Simulation summary

Au₄Ti in I4/m (-0.75% uniaxial strain parallel to [100]) was studied in MACE-MPA-0 (machine-learned potential), where its frequency of the lowest Γ-point optical mode (negative values denote imaginary frequencies) equals 58.73 cm^-1.